{"compound": "ZnGaInO4", "space_group": "P2/m, no. 10", "system": "Zn_{Ga}-Ga_{Zn} pair, ordered cations, ground-state configuration in each charge state", "method": "HSE06", "remark": "its two charges lie on unlike sites or axes; not checked against measurements", "(+1/0) thermodynamic transition level above the valence band edge [eV]": 0.24, "pressure coefficient of the energy separation from the VBM up to the (+1/0) level [meV/GPa]": -24, "pressure coefficient of the energy separation from the (+1/0) level up to the CBM [meV/GPa]": 47}